Simulation summary

r2SCAN+U gives NiNa2O2 (Cmc21, No. 36) a d_NN(Ni–O) of 1.88 Å and a d_NN(Na–O) of 2.28 Å.
r²SCAN predicts that Zr3Cu4P2 (P-62m) has a mean imaginary part of the interband dielectric function from 800 to 2500 nm of 24.
r²SCAN gives SnPt2La6 (Immm, No. 71) a 5d-projected local density of states at the Fermi level per eV per lanthanum atom of 0.98, a 4f-projected local density of states at the Fermi level per eV per lanthanum atom of 0.11, a 5d-projected local density of states at the Fermi level per eV per platinum atom of 0.16, a 5s-projected local density of states at the Fermi level per eV per tin atom of 0.029 and a 5p-projected local density of states at the Fermi level per eV per tin atom of 0.34.
r2SCAN+rVV10 shifted to the HSE06 gap gives AgCSO3F3 (R-3, No. 148) a static index of refraction (electronic only) of 1.58, an optical permittivity ε_opt of 2.51, a real part of the complex refractive index at 589 nm of 1.60, a long-wavelength birefringence of 0.036, an optical birefringence at 589 nm of 0.035 and an Abbe value of 60.